DFT results

TASK gives interstitial Ga near the a-SiO2/a-InGaZnO4 interface (model 2) (0.9 Å past interface 2 into the amorphous InGaZnO4, for q = +3 bound to 5 O, for q = +1 bound to 3 O + 1 Si) (remark: one site in one model; the glass itself may hold the carrier; includes a wider rearrangement of the stack; not converged with the cell's size; an unsure charge correction; the same calculation in HSE06 missed its lab check) a (+3/+1) charge transition level above the VBM of amorphous InGaZnO4 of 1.96 eV.

TASK predicts that oxygen-vacancy–sulfur complex near the interface of an amorphous Al2O3 film on amorphous InGaZnO4 (at a depth of 0.6 Å in amorphous Al2O3 from interface 1) (remark: one site in one model; one charge is only metastable; the glass itself may hold the carrier; includes a wider rearrangement of the stack; its depth differs with its charge; the same calculation in HSE06 missed its lab check) has a (+5/+4) charge transition level above the VBM of amorphous InGaZnO4 of -0.51 eV.